Calculated properties

crystal, system, theory, remark, result
CH3CH2CH3/ε-TaN(10-11) (N-terminated surface), -, r2SCAN+rVV10//rev-vdW-DF2, the same calculation in rev-vdW-DF2 missed its lab check, "surface binding energy of the adsorbate, E_b (negative if bound) -0.81 eV; reaction energy of formation from gaseous CH4 and gaseous H2 0.70 eV"
an O vacancy in amorphous InGaZnO4 (cooled at 270 K/ps), mean over sites, HISS, "a learned potential made the glass; leaves out levels buried in the valence band, so may be too shallow; some of its traps are shallow in r2SCAN, and may ionise in a larger cell", "filled KS defect level vs. CBM, q = 0 -1.90 eV"
the gas-phase ion-pair formation e⁻ + CHBr2 → CBr2⁺ + H⁻ + e⁻, -, PBE0-D3(BJ)//ωB97X-D3(BJ), not checked against measurements, thermodynamic threshold energy at 0 K 11.86 eV
reaction of the SiO2 model cluster Si(OSiH3)F2-OSiH3 with two molecules of HF in water that breaks the Si–O bond, "associative reaction path, 1 M etchant as a preformed complex, 3 added explicit waters", ωB97M-V/SMD//B3LYP-D4, "this method missed its lab check; in ωB97M-V/SMD it lies below a neighboring minimum, so is no barrier from that side", Gibbs energy ΔG at 25 °C of transition state 2 (2 hydrogen transfers) referenced to infinitely separated reactants 39.8 kJ/mol